dried amorphous SiO2 with 1.4 × 10¹⁴ free OH/cm² and strained, exposed surface Si, reaction [C6H5N]H* + HfCl4 → [C6H5N]HfCl3* + HCl at a full inhibitor layer of aniline (bound by aniline → C6H6N* + H*; 1.4 per nm²), supercell area 1.45 nm², p_gas = 10 Pa
functional: transition-state theory on HSE06-D3(BJ)//r²SCAN+rVV10
remark: not checked against measurements; from a constrained structure, not a true saddle; one patch of a glass that a learned potential made; the slab has a lower form; with estimated vibrations
log10 of the net rate per site in s⁻¹, ignoring competing reactions (150 °C): -6.2
log10 of the net rate per site in s⁻¹, ignoring competing reactions (250 °C): -3.8
log10 of the net rate per site in s⁻¹, ignoring competing reactions (350 °C): -3.3

β-Si3N4(0001) with 6.0 × 10¹⁴ cm⁻² OH and 6.0 × 10¹⁴ cm⁻² NH, reaction MoF6 → MoF5* + F* (opening one of the surface's Si-N bonds), supercell area 1.50 nm², p_gas = 10 Pa
functional: transition-state theory on HSE06-D3(BJ)//r²SCAN+rVV10
remark: r2SCAN+rVV10 missed its lab check on sticking probabilities; a lower path may exist; includes a surface proton's move; other bonds change too; the product can fall back, so it assumes a further step that takes 1 s; the slab has a lower form; with estimated vibrations
log10 of the net rate per site in s⁻¹, ignoring competing reactions (150 °C): -29.3
log10 of the net rate per site in s⁻¹, ignoring competing reactions (250 °C): -23.8
log10 of the net rate per site in s⁻¹, ignoring competing reactions (350 °C): -21.1
log10 of the net rate per site in s⁻¹, ignoring competing reactions (450 °C): -20.0